Computed values

Calculations on the reaction Ge2H6 → Ge2H5* + H* (with the H going to the surface's N or O, opening one of the surface's Si-N bonds) on amorphous Si$_2$N$_2$O substrate exposing 1.7 NH$_2$, 3.4 OH and 3.4 NH sites per square nanometer (1.18 nm² supercell) with HSE06-D3(BJ)//r2SCAN+rVV10 (remark: not checked against measurements; its edge-sharing tetrahedra may be unusually reactive; one patch of a glass that a learned potential made; the slab has a lower form) yield a ΔE, separated reactants → adsorbed products of -0.20 eV. Calculations on the etch step SF4(g) → 2 F (each on 1 Al) + SF2 (on 1 N) (SF4 breaking its S-F bond) on clean AlN(10-10) surface (0.93 nm² surface cell) with RPBE//r2SCAN+rVV10 (remark: not checked against measurements) yield a reaction energy from separated reactants to product of -4.77 eV. With r2SCAN+rVV10, we obtain for the reaction triazole → C2H3N3* (with its ring open; triazole = 1,2,4-triazole) on Ru (0001), bare (1.01 nm² supercell) (remark: not checked against measurements) a reaction energy with the products still adsorbed and the surface annealed, referenced to the separated reactants of -3.34 eV. With r2SCAN+rVV10, we obtain for the reaction O-H* + MoO2Cl2 → O-MoO2Cl* + HCl at a full inhibitor layer of 1,3-dimethylimidazol-2-ylidene (bound by IMe + H* → C5H9N2*; 0.7 per nm²) on amorphous SiO2 with 4.1 OH per nm² (1.45 nm² cell) (remark: not checked against measurements; includes a rearrangement of the surface; one patch of a glass that a learned potential made; the slab has a lower form) a ΔE, separated reactants → separated products of -0.06 eV. Calculations on CCHCHCHCC(a) → CCHCHCHC(a) + C(a) on the iridium (211) surface with RPBE//rev-vdW-DF2 (remark: not checked against measurements) yield a Δ$_r$E for separately adsorbed species of -0.15 eV. Calculations on the reaction Al(CH3CH(CH3)O)(N(CH3)2)* → Al(CH3CH(CH3)O)* + N(CH3)2* on Al-terminated γ-TiAl(110) with r2SCAN+rVV10//rev-vdW-DF2 (remark: this method puts whole depositions too far uphill; the slab's lower magnetic state isn't used) yield a Δ$_r$E for separately adsorbed species of 0.64 eV. Calculations on the reaction Mg (adatom) + In (top layer) → Mg (top layer) + In (adatom) (an adatom's exchange into the top layer) on clean InP(110) (1.47 nm² cell) with rev-vdW-DF2//r2SCAN+rVV10 (remark: not checked against measurements) yield a reaction energy ΔE of -0.71 eV. With r2SCAN+rVV10//rev-vdW-DF2, we obtain for the reaction Cu(CF3C(O)CC(CF3)O)(hfac)* → Cu(hfac)* + CF3C(O)CC(CF3)O* on Al-terminated θ-CuAl2(001) (hfac: hexafluoroacetylacetonate) (remark: this method puts whole depositions too far uphill) a Δ$_r$E for separately adsorbed species of -0.90 eV. With optB88-vdW//rev-vdW-DF2, we obtain for the reaction SiHCl2* → SiCl2* + H* on Si-terminated tetragonal WSi2(112) (remark: not checked against measurements) a Δ$_r$E for separately adsorbed species of -0.25 eV. With rev-vdW-DF2//r2SCAN+rVV10, we obtain for the reaction SiMe2(NMe2)2 → SiMe2(NMe2)* + NMe2* (with further changes of bonds; SiMe2(NMe2)2 = bis(dimethylamino)dimethylsilane) on Cu$_2$O(100) with 5.6 bridging OH per 100 Å² (model for the native oxide on copper) (1.43 nm² supercell) (remark: not checked against measurements; other bonds change too) a ΔE, separated reactants → adsorbed products of -1.43 eV. Calculations on the reaction Si-CH3 + NH3 → Si-NH2 + CH4 of one molecule with one Si-CH3 bond in amorphous organosilicate dielectric (SiCOH) averaging 0.33 methyl groups per silicon atom (simulated as Si$_{30}$C$_{10}$O$_{55}$H$_{30}$) (scission of one 1.83 Å bond chosen for its low-energy product, with 3 O and 1 C around the attacked silicon and 3 H and 1 Si around the leaving carbon, whose other bonds lie 109°, 112° and 113° from it) with rev-vdW-DF2 on r2SCAN+rVV10 geometries (remark: the same calculation in r2SCAN+rVV10 missed its lab check on reaction energies; the glass is a bond-switching model) yield an energy of reaction (referenced to the free gas and pristine glass, with the byproduct desorbed to the gas phase, negative when favorable) of -0.80 eV. With r2SCAN+rVV10, we obtain for the reaction Hthd → thd* + H* (by O-H scission, opening one of the surface's Si-N bonds; Hthd = 2,2,6,6-tetramethyl-3,5-heptanedione (enol)) on NH$_2$/NH-terminated amorphous Si$_3$N$_4$ (4.3 NH$_2$/nm², 4.3 NH/nm²) (2.33 nm² supercell) (remark: not checked against measurements; its edge-sharing tetrahedra may be unusually reactive; one patch of a glass that a learned potential made; the slab has a lower form) a ΔE, separated reactants → adsorbed products of -0.59 eV.